| Crystal | Symmetry | Method | B0 [GPa] |
|---|---|---|---|
| silicon monoselenide (SiSe) | #14 | r²SCAN | 20 |
| YCr(BO3)2 | R-3 | r2SCAN+U | 177 |
| Tc3P | #121 | r²SCAN | 273 |
| Al2GeTe | #122 | r2SCAN+rVV10 | 57 |
| Ca2ZrN2 | P-3m1 | r2SCAN+rVV10 | 89 |
| ordered Ba0.5Sr0.5Y2O4 | #26 | r²SCAN | 124 |
| lithium indium double tungstate (LiInW2O8) | #15 | r²SCAN | 101 |
| AgCd7 | #187 | PBEsol | 70 |